Computed values

formula & system & theory & remark & lower bound on the base-10 logarithm of the uptake rate on Ru(0001) relative to HfO2 at 150 °C & upper estimate of log10 of the uptake rate on Ru(0001) relative to HfO2 at 150 °C \\
\hline
pristine Ru(0001) compared to a-HfO2 with a surface OH density of 6.7 per nm² & initial uptake of methoxo(methyl)bis(methylcyclopentadienyl)hafnium with no inhibitor, gas-phase precursor at a pressure of 10 Pa & transition-state theory on r2SCAN+rVV10 (no better than guessing on published processes) & this method missed its lab check on sticking probabilities; first steps on ideal surfaces, not a film's selectivity; one patch of a glass that a learned potential made; the limits are for a further step that takes 1 s or no time; this approach missed its lab check on selectivity; uptake on HfO2 may be too low; uptake on Ru(0001) may be too high & 0.0 & 1.3 \\